First-principles data

Calculations on the complex formed by a Ge dopant on an Al site and a C dopant on an Al site in α-aluminium oxide (charge +1, spin 1/2, about C3 symmetry, nucleus: Al with 6 O at 1.79 to 2.16 Å, 3.14 Å from the atom with the most spin, mean of 3 alike) with DFT-HSE06 (remark: the isotropic part lacks core polarization) yield an isotropic ²⁷Al hyperfine coupling a of 15.2 MHz and an axial ²⁷Al hyperfine coupling b (A∥ = a + 2b) of 1.45 MHz.
Calculations on Pd on Al's site in wurtzite AlN (P63mc) (charge +1, spin 1, about C3v symmetry, nucleus: Al with 4 N at 1.88 to 1.98 Å, 4.82 Å from the atom with the most spin) with PBEsol on HSE06 geometries (remark: the isotropic part lacks core polarization) yield an isotropic ²⁷Al hyperfine coupling a of -0.14 MHz and an axial ²⁷Al hyperfine coupling b (A∥ = a + 2b) of 0.12 MHz.
With PBEsol on HSE06 geometries, we obtain for the complex formed by a W dopant on a Hf site and an Al dopant on a Zr site in ordered Hf0.5Zr0.5O2 (Pc) (polar orthorhombic phase, Hf and Zr in alternate (001) planes, charge +2, spin 1/2, about C1 symmetry, nucleus: Al with 6 O at 1.92 to 1.99 Å, part of the defect, 1.93 Å from the atom with the most spin) (remark: the isotropic part lacks core polarization) an isotropic ²⁷Al hyperfine coupling a of -23.0 MHz and an axial ²⁷Al hyperfine coupling b (A∥ = a + 2b) of 0.76 MHz.